{"compound": "reaction Ir(Me-amd)(CO)2* → Ir(Me-amd)(CO)* + CO* on Ir(111) precovered with 5.0 C2H5 per nm²", "system": "1.61 nm² cell, Me-amd: N,N'-dimethylacetamidinate", "method": "harmonic transition-state theory on RPBE//rev-vdW-DF2", "remark": "may be too fast, as any rise to the separated fragments isn't counted", "decadic logarithm of the reactive sticking coefficient at 300 °C in the absence of blocking by the layer": -29.5}
{"compound": "gas-phase oxidative addition Rh(C2H4)2(acac) + N2H4 → Rh(C2H4)2(acac)(NH2)2", "system": "acac: acetylacetonate", "method": "ωB97M-V//ωB97X-D3(BJ)", "remark": "this method missed its lab check on transition metals' reaction enthalpies", "Δ_rH(298 K) [kJ mol⁻¹]": 17.0, "ΔG_rxn (100 °C, 1 bar) [kJ mol⁻¹]": 72.7, "ΔG_rxn (200 °C, 1 bar) [kJ mol⁻¹]": 87.4, "ΔG_rxn (300 °C, 1 bar) [kJ mol⁻¹]": 101.7, "ΔG_rxn (400 °C, 1 bar) [kJ mol⁻¹]": 115.7}
{"compound": "gas-phase dissociation AlMe2(hmds) → AlMe(hmds) + CH3", "system": "hmds: bis(trimethylsilyl)amido", "method": "B2GP-PLYP-D3(BJ)//ωB97X-D3(BJ)", "remark": "not checked against measurements", "energy required to break the bond at T = 0 K [eV]": 3.53}
{"compound": "fluorinated (-111) surface of monoclinic HfO2 with 18.3 F atoms per nm²", "system": "C atom (bonded to 3 H and N; 5.7 Å above the adsorbate-free surface's top heavy atom; one of 5 alike) of intact adsorbed HfCp(NMe2)3, surface concentration Γ = 0.76 nm⁻²", "method": "PBEsol ΔSCF on r2SCAN+rVV10 geometries", "remark": "not checked against measurements; the surface is metastable, as it has a lower form; a bond of the surface opens", "shift in C 1s core-electron binding energy (CEBE) from C coordinated to 3 H and one N in an isolated HfCp(NMe2)3 molecule [eV]": 1.48}
{"compound": "NH2/NH-terminated β-Si3N4(0001) (6.0 NH2 nm⁻², 6.0 NH nm⁻²)", "system": "band of the Si-N stretch of NH2 bonded to Si (mixed with the motion of the slab's own bonds; one mode per cell) at the reacting site before the step N-H* + B2H6 → N-B2H5* + H2, A_cell = 1.5 nm²", "method": "DFT (PBEsol)", "remark": "not checked against measurements; rough, from few k-points", "IR intensity per cell summed over both in-plane directions [km/mol]": 160}
{"compound": "ZrC", "space_group": "#225", "system": "F(i), energetically most favorable site, gaseous F2 as the F reservoir", "method": "RPBE on rescaled r2SCAN geometries", "remark": "not checked against measurements", "E_sol (no ZPE) [eV]": -0.38, "ZPE-corrected solution energy (ZPE from r2SCAN) [eV]": -0.36}
{"compound": "a single W adatom on Cu(100) with W in a quarter of its top layer", "method": "r2SCAN+rVV10", "remark": "not checked against measurements; the adatom is metastable, as it's lower once it enters or rearranges the surface; it may sink or react before it hops; the adatom is partly embedded, or the surface buckles under it; the added element's arrangement is assumed", "E_a (exchange mechanism, adatom with surface atom) [eV]": 0.284}
{"compound": "4H-SiC", "space_group": "#186", "system": "Sc(C), 4H, h-site C, charge +3, 2 unpaired electrons, Sc off-site, interstitial-plus-vacancy-like, no free-carrier scattering, direction-averaged", "method": "HSE06 (partly with r2SCAN force constants) + T-matrix and Boltzmann transport", "remark": "the same calculation in r2SCAN missed its lab check on dopants that give free carriers; the defect's scattering is probably a little low; leaves out scattering by the defect's spin or reorientation; from a small supercell, whose images affect the defect strongly", "defect concentration giving Δκ_L/κ_L,0 = −10% at 300 K [cm^-3]": 1.3e+18, "defect concentration giving Δκ_L/κ_L,0 = −50% at 300 K [cm^-3]": 2.7e+19}